DFT results

Formula; Space group; System; Theory; Remark; Result; experiment
CaCdNb4O12; C2/m, #12; -1.5% uniaxial strain along [010], other dimensions held; hybrid DFT (HSE06); -; "calculated min. direct gap 4.919 eV; energy relative to the unstrained structure 2.885 meV/atom; σ (uniaxial, tension positive) -4.315 GPa"; -
HfZrS3Se; Pm, #6; -; DFT (LDA); -; calculated min. direct gap 0.818 eV; -
BaSr2CaS4; Cmmm; -2% biaxial strain in the (001) plane; DFT (r2SCAN); -; calculated min. direct gap 2.589 eV; -
HgMoF6; P63/mmc; -; hybrid DFT (HSE06); -; calculated min. direct gap 0.801 eV; -
Pb4S3Te; C2/m, #12; +1.5% uniaxial strain along [100]; DFT (r2SCAN); -; calculated min. direct gap 0.843 eV; -
Te; P41; -; QSGW; -; calculated min. direct gap 1.030 eV; Te (P3121): band gap = 0.33 eV (298 K)
C4H4O2; P21, #4; at 0.5 GPa; HSE06+D3; -; calculated min. direct gap 4.989 eV; -
CaCuBi; P63mc, #186; -; hybrid DFT (HSE06); doubtful; calculated min. direct gap 0.495 eV; -